Relaxed structures from a DFT study of interstitial C near the interface of SiO2 on the polar faces of 4H-SiC (model 3)

They can include metastable forms and reference structures, such as a clean host or a free molecule. Learned potentials proposed many of the starting structures, and made any amorphous part.

A periodic cell (C183H16O124Si238), relaxed in HSE06:
561
Lattice="10.6704 11.089 0 -11.524 11.089 0 -0.2774 0.1456 26.3739" pbc="T T T"
C 4.105 4.49 0.617
C 3.267 7.479 0.599
C 3.684 15.587 0.614
C 2.84 18.578 0.595
C -0.977 3.013 0.739
C -5.595 9.648 0.687
C 5.497 9.643 0.688
C -3.497 11.88 0.679
C 7.594 11.878 0.681
C -6.504 12.615 0.711
C 4.593 12.615 0.711
C -1.402 14.103 0.738
C -4.403 14.853 0.685
C 6.697 14.854 0.684
C 0.027 0.054 0.755
C 1.947 2.183 0.758
C 1.144 5.221 0.757
C -1.809 5.969 0.801
C -4.792 6.712 0.769
C 6.3 6.708 0.769
C 0.327 8.172 0.801
C -2.591 8.98 0.823
C 8.503 8.981 0.821
C -8.696 10.413 0.835
C 2.404 10.411 0.84
C -0.395 11.144 0.756
C 1.523 13.273 0.756
C 0.72 16.311 0.754
C -2.236 17.057 0.797
C -0.101 19.262 0.799
Si 3.279 13.842 1.245
Si 0.717 3.498 1.348
Si -2.258 4.244 1.328
Si 2.855 5.737 1.278
Si -6.093 7.943 1.308
Si 5.001 7.939 1.311
Si -6.919 10.885 1.288
Si 4.178 10.885 1.291
Si -1.758 12.355 1.284
Si 9.335 12.354 1.283
Si -4.796 13.116 1.318
Si 6.3 13.118 1.319
Si -7.82 13.837 1.25
Si 0.293 14.588 1.346
Si -2.686 15.332 1.326
Si -5.69 16.069 1.311
Si 5.412 16.073 1.311
Si 2.43 16.833 1.273
Si -0.113 6.457 1.378
Si -3.075 7.206 1.357
Si 2.023 8.658 1.381
Si -0.874 9.447 1.415
Si -3.927 10.184 1.373
Si 7.165 10.182 1.374
Si -0.54 17.545 1.374
Si -3.505 18.293 1.352
Si 1.594 19.75 1.379
Si -1.303 20.535 1.414
Si -9.908 11.634 1.627
Si 1.192 11.634 1.629
C 0.741 3.499 3.237
C -2.249 4.237 3.22
C 2.878 5.73 3.186
C -3.086 7.217 3.238
C -6.093 7.942 3.202
C 5.003 7.941 3.205
C -3.935 10.163 3.244
C 7.16 10.162 3.244
C -6.935 10.887 3.201
C 4.162 10.888 3.204
C -1.799 12.365 3.205
C 9.296 12.365 3.204
C -4.802 13.11 3.204
C 6.295 13.111 3.205
C -7.808 13.849 3.173
C 3.29 13.851 3.17
C 0.315 14.588 3.236
C -2.676 15.326 3.218
C -5.673 16.068 3.199
C 5.426 16.07 3.199
C 2.453 16.821 3.182
C -3.514 18.305 3.235
C -0.103 6.46 3.259
C 2.035 8.666 3.266
C -0.924 9.427 3.29
C -0.53 17.548 3.255
C 1.608 19.756 3.264
C -1.352 20.515 3.288
C -9.915 11.632 3.416
C 1.183 11.632 3.418
Si 2.453 4.001 3.833
Si -3.527 5.476 3.84
Si 4.577 6.215 3.836
Si -5.228 11.386 3.849
Si 5.868 11.387 3.85
Si -3.09 13.598 3.839
Si 8.007 13.599 3.839
Si -6.093 14.344 3.823
Si 5.004 14.346 3.822
Si 2.027 15.092 3.831
Si -3.955 16.563 3.838
Si 4.152 17.306 3.834
Si 0.305 1.793 3.909
Si -0.538 4.737 3.864
Si 1.606 6.944 3.876
Si -1.376 7.697 3.884
Si -4.379 8.433 3.851
Si 6.717 8.432 3.851
Si -7.359 9.169 3.863
Si 3.738 9.169 3.865
Si 0.764 9.886 3.95
Si -2.222 10.653 3.876
Si 8.874 10.652 3.874
Si -8.185 12.136 3.889
Si 2.913 12.138 3.889
Si -0.12 12.883 3.91
Si -0.965 15.825 3.862
Si 1.179 18.034 3.872
Si -1.804 18.785 3.88
Si 0.336 20.975 3.947
C 2.461 4.001 5.734
C -3.522 5.476 5.734
C 4.585 6.217 5.73
C -4.378 8.428 5.743
C 6.719 8.428 5.742
C -5.225 11.383 5.74
C 5.872 11.383 5.741
C -3.089 13.6 5.735
C 8.008 13.602 5.735
C -6.084 14.344 5.72
C 5.013 14.346 5.72
C 2.034 15.09 5.732
C -3.949 16.564 5.732
C 4.158 17.306 5.729
C 0.319 1.788 5.786
C -0.527 4.741 5.756
C 1.61 6.952 5.766
C -1.379 7.696 5.772
C -7.359 9.173 5.756
C 3.738 9.174 5.758
C 0.76 9.901 5.821
C -2.23 10.647 5.766
C 8.867 10.648 5.763
C -8.196 12.134 5.772
C 2.901 12.135 5.773
C -0.108 12.877 5.788
C -0.954 15.828 5.753
C 1.183 18.04 5.762
C -1.806 18.784 5.768
C 0.333 20.99 5.818
Si -4.801 13.11 6.348
Si 6.295 13.112 6.348
Si -5.66 16.072 6.348
Si 5.437 16.073 6.348
Si 0.757 3.515 6.385
Si -2.235 4.244 6.356
Si 2.887 5.721 6.376
Si -0.096 6.466 6.39
Si -3.09 7.2 6.367
Si -6.084 7.936 6.37
Si 5.013 7.936 6.371
Si 2.041 8.669 6.412
Si -0.954 9.415 6.414
Si -3.942 10.148 6.37
Si 7.155 10.148 6.368
Si -6.926 10.893 6.382
Si 4.171 10.894 6.383
Si -9.914 11.642 6.402
Si 1.184 11.642 6.406
Si -1.812 12.373 6.383
Si 9.285 12.374 6.381
Si -7.783 13.863 6.369
Si 3.314 13.863 6.369
Si 0.33 14.603 6.384
Si -2.662 15.331 6.354
Si 2.46 16.81 6.374
Si -0.523 17.553 6.385
Si -3.518 18.288 6.364
Si 1.614 19.758 6.408
Si -1.382 20.504 6.409
C -2.223 4.249 8.235
C -3.081 7.203 8.249
C -4.801 13.107 8.229
C 6.295 13.108 8.228
C -7.788 13.862 8.248
C 3.309 13.861 8.248
C -2.65 15.335 8.233
C -5.66 16.074 8.232
C 5.437 16.074 8.233
C -3.508 18.29 8.245
C 0.765 3.515 8.271
C 2.885 5.725 8.265
C -0.087 6.476 8.278
C -6.085 7.933 8.257
C 5.011 7.933 8.258
C 2.038 8.675 8.3
C -0.949 9.419 8.303
C -3.938 10.139 8.255
C 7.159 10.139 8.253
C -6.932 10.891 8.261
C 4.165 10.891 8.263
C -9.916 11.644 8.293
C 1.181 11.643 8.298
C -1.805 12.368 8.257
C 9.292 12.369 8.253
C 0.338 14.602 8.271
C 2.459 16.812 8.262
C -0.514 17.563 8.272
C 1.612 19.763 8.294
C -1.376 20.508 8.296
Si -3.938 3.753 8.83
Si -4.366 14.841 8.829
Si -0.105 0.058 8.922
Si 2.044 2.283 8.915
Si -0.947 3.004 8.868
Si 4.155 4.489 8.886
Si 1.184 5.24 8.911
Si -1.794 5.98 8.877
Si -4.786 6.712 8.863
Si 6.311 6.712 8.862
Si 3.309 7.438 8.923
Si 0.334 8.197 8.947
Si -2.651 8.915 8.918
Si -5.649 9.656 8.881
Si 5.447 9.657 8.88
Si -8.636 10.401 8.911
Si 2.461 10.402 8.918
Si -0.532 11.147 8.93
Si -3.513 11.87 8.858
Si 7.584 11.871 8.854
Si -6.518 12.625 8.867
Si 4.579 12.625 8.868
Si 1.617 13.371 8.918
Si -1.374 14.091 8.87
Si 3.728 15.577 8.885
Si 0.757 16.327 8.908
Si -2.221 17.067 8.872
Si 2.883 18.526 8.918
Si -0.093 19.283 8.937
Si -3.077 20.003 8.911
C -0.942 2.995 10.743
C -3.93 3.756 10.691
C -4.775 6.715 10.738
C -3.517 11.857 10.728
C 7.581 11.859 10.722
C -6.527 12.624 10.749
C -1.371 14.08 10.746
C -4.359 14.844 10.691
C -5.202 17.804 10.737
C -0.109 0.066 10.828
C 4.148 4.491 10.777
C 1.182 5.245 10.809
C -1.772 5.986 10.76
C 3.303 7.434 10.832
C -2.637 8.905 10.829
C -5.651 9.649 10.764
C 5.447 9.65 10.762
C -8.638 10.406 10.803
C 2.461 10.408 10.812
C -0.536 11.155 10.838
C 4.571 12.624 10.75
C -9.474 13.38 10.82
C 1.623 13.379 10.824
C 3.722 15.577 10.777
C 0.754 16.33 10.805
C -2.199 17.071 10.753
C 2.877 18.521 10.825
C -3.062 19.992 10.819
C 0.344 8.213 10.866
C -0.083 19.297 10.852
Si -2.21 4.249 11.3
Si -5.219 4.986 11.296
Si -4.799 13.11 11.272
Si 6.3 13.111 11.269
Si -2.639 15.336 11.297
Si -5.646 16.076 11.296
Si 0.744 3.52 11.403
Si -3.069 7.159 11.428
Si -6.069 7.917 11.382
Si 5.029 7.92 11.384
Si -3.939 10.138 11.379
Si 7.161 10.138 11.369
Si -6.922 10.892 11.383
Si 4.178 10.894 11.389
Si -9.913 11.65 11.427
Si 1.184 11.651 11.437
Si -1.854 12.383 11.421
Si 9.245 12.385 11.41
Si 0.316 14.606 11.404
Si -3.493 18.246 11.419
Si 2.877 5.705 11.476
Si -0.08 6.482 11.461
Si -9.042 8.697 11.482
Si 2.058 8.701 11.497
Si -0.944 9.44 11.511
Si -7.759 13.87 11.463
Si 3.339 13.867 11.467
Si 2.449 16.792 11.469
Si -0.508 17.567 11.452
Si -1.366 20.525 11.495
C -2.179 4.262 13.12
C -5.236 4.992 13.109
C -4.804 13.089 13.08
C 6.298 13.091 13.077
C -2.61 15.348 13.117
C -5.663 16.083 13.11
C 7.155 10.112 13.239
C 0.716 3.528 13.282
C -6.063 7.882 13.254
C 5.039 7.887 13.256
C -3.952 10.112 13.252
C -6.901 10.887 13.265
C 4.205 10.892 13.273
C -9.911 11.686 13.307
C 1.186 11.686 13.318
C -1.909 12.396 13.345
C 9.193 12.399 13.329
C 0.287 14.615 13.283
C -3.484 18.195 13.337
C 2.871 5.685 13.437
C -0.053 6.498 13.379
C -3.063 7.11 13.351
C -9.007 8.728 13.415
C 2.096 8.734 13.437
C -7.722 13.877 13.441
C 3.376 13.874 13.449
C 2.442 16.771 13.427
C -0.481 17.582 13.37
C -1.353 20.551 13.445
C -0.938 9.467 13.469
Si 0.246 1.804 13.823
Si -2.807 2.662 13.839
Si -4.351 8.353 13.829
Si 6.759 8.353 13.815
Si -5.195 11.426 13.76
Si 5.917 11.426 13.757
Si -0.184 12.893 13.833
Si -3.237 13.75 13.842
Si -0.575 4.771 13.881
Si -3.554 5.269 13.862
Si 4.643 6.147 13.858
Si -8.158 12.119 13.906
Si 2.941 12.114 13.922
Si -5.868 14.396 13.873
Si 5.23 14.394 13.873
Si -1.007 15.857 13.877
Si -3.98 16.358 13.859
Si 4.211 17.229 13.854
Si 2.395 3.92 14.033
Si 1.658 7.009 14.042
Si -1.378 7.691 14.004
Si -7.233 9.164 13.951
Si 3.881 9.172 13.968
Si -10.282 10 14.048
Si -2.316 10.667 13.988
Si 8.802 10.663 13.953
Si 1.967 15.009 14.03
Si 1.228 18.093 14.024
Si -1.801 18.779 13.99
Si 0.81 10.004 14.064
C -3.926 3.736 15.082
C -4.354 14.826 15.083
O 0.093 1.874 15.433
O 6.754 8.234 15.436
O -5.072 11.647 15.374
O 6.075 11.644 15.369
O -0.338 12.977 15.443
O -0.874 4.849 15.512
O 4.87 5.953 15.468
H -1.4 7.662 15.486
O -4.383 8.245 15.453
O -8.101 11.935 15.528
O 2.993 11.91 15.543
O -1.321 15.936 15.507
O 4.426 17.016 15.466
H -1.822 18.758 15.472
O -6.859 9.138 15.581
O 4.298 9.164 15.592
O -2.638 10.683 15.621
O 8.524 10.665 15.584
O 2.052 3.638 15.663
O 1.766 7.214 15.681
O -10.081 10.251 15.693
O 0.993 10.26 15.707
O 1.625 14.739 15.66
O 1.341 18.304 15.66
H -3.923 3.733 16.166
H -4.35 14.821 16.168
Si -3.987 11.1 16.438
Si 7.197 11.121 16.404
Si 1.012 2.651 16.501
Si -5.538 8.734 16.474
Si 5.63 8.756 16.472
Si 0.588 13.756 16.506
Si -9.128 11.261 16.577
Si 1.953 11.259 16.6
Si -0.564 4.892 17.097
Si 4.741 6.075 17.064
Si -1.016 15.991 17.093
Si 4.273 17.129 17.06
Si 1.871 6.781 17.239
O 6.444 9.939 17.239
Si 1.427 17.868 17.216
O -4.792 9.942 17.258
O 7.642 12.353 17.344
O -9.825 12.538 17.317
O 1.279 12.56 17.322
O -0.001 3.426 17.494
O 0.628 5.851 17.506
O 3.21 5.938 17.493
O -5.875 7.52 17.486
O 5.283 7.55 17.49
O -3.624 12.284 17.454
O -0.418 14.543 17.498
O 0.149 16.991 17.485
O 2.737 16.983 17.474
O -8.382 10.538 17.799
O 2.633 10.505 17.836
O 5.039 15.931 17.802
O -6.012 15.96 17.793
O -1.746 5.499 18.026
O -2.2 16.592 18.028
O 1.809 7.859 18.44
O 1.394 18.953 18.415
O 4.949 11.639 18.697
Si 7.294 12.839 18.827
Si -3.927 12.748 18.948
O -4.494 14.258 18.997
O 6.684 14.335 18.954
Si -5.796 15.195 19.197
Si 5.322 15.191 19.206
O -0.587 7.638 19.446
Si -8.512 10.538 19.412
Si -1.908 17.38 19.443
O -1.015 18.75 19.429
Si -1.467 6.265 19.455
Si 2.556 10.553 19.452
C 5.861 11.818 19.486
O -7.059 14.281 19.636
Si 0.9 8.235 19.74
O -5 11.768 19.677
O 8.615 12.686 19.747
O 4.115 14.233 19.702
Si 0.484 19.322 19.716
O -9.937 9.843 19.828
O -2.532 12.673 19.766
O -7.263 9.621 19.907
O 1.126 9.843 19.86
O -2.921 6.69 19.995
O 3.75 9.591 20.017
O -8.449 12.034 20.046
O -3.361 17.811 19.988
O 2.569 12.048 20.11
O -5.096 5.225 20.332
O -5.523 16.311 20.33
O -0.708 5.159 20.383
O -1.139 16.291 20.378
O -5.221 7.872 20.517
O 5.847 7.876 20.505
Si -4.316 6.562 20.783
Si -7.678 13.274 20.756
Si 3.39 13.268 20.801
Si -4.759 17.661 20.771
Si -6.321 8.943 21.032
Si 4.72 8.883 21.093
O 1.34 7.644 21.196
O 0.932 18.738 21.171
Si -5.246 11.695 21.287
Si 5.731 11.617 21.372
Si -2.465 12.755 21.372
Si 8.585 12.755 21.358
O -5.515 10.167 21.739
O -6.496 12.638 21.662
O -1.758 3.167 21.81
Si -0.778 4.448 21.83
O 4.508 12.593 21.776
O -8.614 14.119 21.758
O -2.077 14.244 21.8
O 2.471 14.182 21.751
Si -1.185 15.579 21.824
O 5.514 10.089 21.861
O 7.118 12.281 21.883
O -7.288 8.152 22.045
O -1.41 11.716 22.002
O 9.65 11.739 22.004
O -3.921 12.327 21.965
O 2.687 5.661 22.11
O 3.807 8.022 22.088
O 2.357 16.816 22.105
Si 2.42 7.242 22.328
O -4.421 17.504 22.349
Si 2.038 18.392 22.302
O 0.647 4.039 22.446
O -3.972 6.382 22.357
O 0.255 15.268 22.453
Si 2.245 4.203 22.639
Si 1.853 15.375 22.634
O -1.459 5.513 22.815
O -1.932 16.594 22.809
O -2.326 9.614 23.279
O 8.746 9.636 23.279
Si -2.85 5.982 23.436
Si -3.307 17.091 23.432
Si -1.594 11.048 23.453
Si 9.482 11.067 23.456
O 1.994 7.58 23.892
O 1.595 18.71 23.865
O -0.126 11.047 24.124
O -11.242 11.063 24.121
O 2.672 4.157 24.217
O 2.265 15.297 24.213
O -2.442 7.261 24.312
O -2.857 18.367 24.296
Si -3.027 8.731 24.439
Si -3.459 19.827 24.439
O -3.363 4.909 24.499
O -4.633 8.642 24.538
O -2.508 11.895 24.468
O 8.565 11.921 24.462
O -3.853 16.049 24.506
O 6.461 8.622 24.551
O -6.291 15.154 24.636
O 4.83 15.215 24.624
O -7.127 9.113 24.7
O 3.965 9.079 24.699
O -5.153 11.122 24.689
O 5.939 11.098 24.686
O -4.347 13.536 24.674
O 6.685 13.513 24.674
O 4.052 6.369 24.766
O 3.643 17.498 24.772
Si 3.883 4.789 25.119
Si -7.927 7.739 25.06
Si 3.163 7.707 25.064
Si 3.475 15.917 25.12
Si -5.709 9.685 25.208
Si 5.378 9.663 25.21
Si -3.934 12.087 25.201
Si 7.141 12.08 25.207
Si -4.798 14.963 25.209
Si 6.309 14.963 25.207
Si -10.713 11.49 25.577
Si 0.392 11.488 25.577
O 1.357 1.968 25.733
O 0.934 13.057 25.731
O -2.54 9.406 25.814
O 8.551 9.418 25.812
O -9.368 10.555 25.801
O 1.739 10.556 25.806
H -1.217 3.183 26.016
H 0.814 5.36 26.033
H -5.05 6.859 26.049
H 6.04 6.853 26.049
H -6.776 12.745 25.987
H 4.322 12.743 25.987
H -1.643 14.27 26.015
H 0.389 16.448 26.03
H -2.054 6.135 26.087
H 0.048 8.329 26.079
H -2.482 17.222 26.081
H -0.378 19.419 26.076
